First-principles data

YZr3N4 in Pm-3m, Ta replacing Zr (TaZr), site fraction 1/12 by BEEF-vdW => N(E) within ~0.4 eV of EF 0.320 states/eV per atom
IrO2 in P42/mnm by MS2 => N(E) within ~0.4 eV of EF 0.471 states/eV per atom
Ti7WCu8 in Amm2, neutral Ti vacancy (VTi) (site 2 of 5), 32-atom host supercell by r2SCAN => N(E) within ~0.4 eV of EF 0.729 states/eV per atom
Rh8LiSn15 in Imm2 by LAK => N(E) within ~0.4 eV of EF 0.372 states/eV per atom
Y2Ir3Zn in R-3m by PBEsol => N(E) within ~0.4 eV of EF 0.733 states/eV per atom
LaSc3Zn4 in P4/mmm, neutral La self-interstitial (La_i), 32-atom host supercell by r2SCAN => N(E) within ~0.4 eV of EF 0.784 states/eV per atom
Ta2NbNi3Al6 in Cm, neutral Al vacancy (VAl) (site 4 of 6), 36-atom host supercell by PBEsol => N(E) within ~0.4 eV of EF 0.685 states/eV per atom
La3Pt4Zn4 in C2/m, neutral La on the Pt site (LaPt) (next to 2 Zn), 33-atom host supercell by HSE06 => N(E) within ~0.4 eV of EF 0.470 states/eV per atom